Y3Rh4In [R-3m] | DFT-r2SCAN | mean Bader charge (Y) 1.62 e | mean Bader charge (Rh) -1.29 e | mean Bader charge (In) 0.30 e
NaSbBr2Cl4 [P42/m] | r²SCAN+rVV10 | volume 27.5 Å³/atom
LiNb10O18 [P21/c] | DFT-r2SCAN | states at the Fermi level 0.23 per eV per atom
Y3Ni4In2 [C2/m] | DFT-r2SCAN | mean Bader charge (Y) 1.59 e | mean Bader charge (Ni) -0.99 e | mean Bader charge (In) -0.42 e
Er2NiAs2 [P63/mmc] | DFT-r2SCAN | shear modulus 55.5 GPa | Young's modulus 142 GPa | Poisson ratio 0.28 | density 9.05 g/cm³ | hydrostatic bulk modulus 105 GPa | universal anisotropy index 0.16
Pd3CuAl [Cmcm] | DFT-r2SCAN | colour CIELAB (L*) 81 | colour CIELAB (a*) 0.00 | colour CIELAB (b*) 5 | colour CIELAB (C*) 5
Nb2VIn [P4/mmm] | DFT-r2SCAN | plasma frequency 3.85 eV | rms Fermi velocity 4.45 ×10⁵ m/s | resistivity times mean free path 15.4 ×10⁻¹⁶ Ω m² | lowest plasma frequency 2.55 eV | highest plasma frequency 4.36 eV | resistivity times mean free path along best axis 12.3 ×10⁻¹⁶ Ω m²
Zr2Te2Se [P-3m1] | r²SCAN+rVV10 | electrons per atom (filled shells, Se 4p) 4.4 | band centre from the Fermi level (filled shells, Se 4p) -5.86 eV
La6FeNi2 [P21/c] | DFT-r2SCAN | volume 28.8 Å³/atom
LaFeRuGe2 [I-4m2] | DFT-r2SCAN | largest spin moment within a sphere 2.77 μB
C14H12BrNO2 [Pc] | r²SCAN+rVV10 | mean Bader basin volume (C) 10.0 Å³ | mean Bader basin volume (H) 5.8 Å³ | mean Bader basin volume (O) 15.6 Å³ | mean Bader basin volume (N) 15.2 Å³ | mean Bader basin volume (Br) 38.7 Å³
Fe6Ni5Ga [Immm] | DFT-r2SCAN (remark: metallic, and in good metals electrons carry most of the heat) | bulk over shear modulus 2.42 | longitudinal sound speed 5.85 km/s | transverse sound speed 3.02 km/s | mean sound speed 3.38 km/s | Debye temperature 447 K | minimum lattice thermal conductivity 1.3 W/(m K)
Ca2FeNpO6 [P-1] | r²SCAN+U shifted to the HSE06 gap | refractive index at 589 nm (at 42° from c) 2.29 | refractive index at 589 nm (at 46° from a) 2.39 | refractive index at 589 nm (at 42° from b) 2.50
HgCo2Cl6 [C2/c] | r²SCAN+U+rVV10 | largest spin moment within a sphere 2.57 μB | best other order less best altermagnet -0.7 meV per magnetic atom
Tl3NpF7 [Cm] | r²SCAN+U | magnetic moment 0.27 μB/atom
LaY2Pd [Pnma] | DFT-r2SCAN | field gradient Vzz (Pd) 15.0 ×10²¹ V/m² | field gradient's asymmetry (Pd) 0.51 | quadrupole coupling size (Pd) 240 MHz | highest NQR line (Pd) 68.7 MHz